Ga3B3As4Sb2 (P3m1) by GGA-PBEsol => mean atomic volume 19.5 Å3/atom
NaGeAs (P3m1) by PBEsol+D3 => mean atomic volume 22.8 Å3/atom
PtTa (P4/nmm) by LDA => mean atomic volume 16.1 Å3/atom
Al5Ga2As2Sb5 (R3m), uniaxial [0001] strain of +1.2% by PET-OMat-S (machine-learned potential) => mean atomic volume 28.4 Å3/atom
Ru3NiZn2Ca4 (Cm) by GGA-PBEsol => mean atomic volume 19.7 Å3/atom
LaSr2BaO4 (Cm) by SOGGA => mean atomic volume 17.5 Å3/atom
TlBaSCl (R3m) by LDA => mean atomic volume 31.1 Å3/atom
Au2AgAl (P4/mmm) by optB86b-vdW => mean atomic volume 16.7 Å3/atom
ZnPtMg (Amm2) by GGA-PBEsol => mean atomic volume 15.0 Å3/atom
SnGeSb2Te5 (R3m) by r²SCAN+rVV10 => mean atomic volume 31.7 Å3/atom
Zn2HgS2Te (Imm2) by r²SCAN => mean atomic volume 24.3 Å3/atom
ZnCd2Se3 (P3m1), -1% uniaxial strain along [0001] by PET-OMAD-S (machine-learned potential) => mean atomic volume 26.1 Å3/atom